| Formula | Case | Method | Result |
|---|---|---|---|
| the product complex of the gas-phase reaction Hf(CH3)2Cp2 + SiCl(OSiH3)3 → Hf(CH3)2CpCl + Si(OSiH3)3(cyclo[CHCHCHCHCH]) | singlet; second reactant: a molecular model of a chloride; surface modeled: silica | ωB97X-D3(BJ) | Hf-C internuclear distance for the bond broken in going from reactants to products 4.22 Å; Mayer bond order of the Hf–C bond broken in the reaction 0.00; Si-Cl internuclear distance for the bond broken in going from reactants to products 3.87 Å; Mayer bond order of the Si–Cl bond broken in the reaction 0.02; Hf-Cl bond distance (bond that forms during the reaction) 2.38 Å; Hf-Cl MBO (bond formed on reaction) 0.97 |
| product complex of the gas-phase reaction Hf(MeCp)2(CH3)2 + Si(OH)(CH3)(OSiH3)2 → Hf(OSi(CH3)(OSiH3)2)(MeCp)(CH3)2 + MeCpH | singlet; second reactant: a molecular model of a silanol beside a methyl; surface modeled: a low-k organosilicate; MeCpH: 1-methylcyclopentadiene | ωB97X-D3(BJ) | Hf-C internuclear distance for the bond broken in going from reactants to products 4.20 Å; Mayer bond order of the Hf–C bond broken in the reaction 0.00; H-O internuclear distance for the bond broken in going from reactants to products 3.30 Å; Mayer bond order of the H–O bond broken in the reaction 0.00; Hf-O bond distance (bond that forms during the reaction) 1.97 Å; Hf-O MBO (bond formed on reaction) 0.89 |